crystal & symmetry & case & functional & SC transition temperature (r2SCAN, electron-doped, 0.05 e⁻/atom) [K] & superconducting critical temperature T$_c$ at an electron doping of 0.05 per atom (anisotropic theory, r2SCAN) [K] & e-ph coupling parameter for 0.05 excess electrons per atom using the r²SCAN functional & r2SCAN logarithmically averaged phonon energy ħω_log with 0.05 added electrons per atom [meV] \\
\hline
SiTe & R3m & carriers: electrons, per-atom: 0.05 & r2SCAN & 11.2 & 11.3 & 1.13 & 11.0 \\
CuSbS & #62 & carriers: electrons, per-atom: 0.05 & r2SCAN & 4.4 & 4.7 & 0.76 & 10.2 \\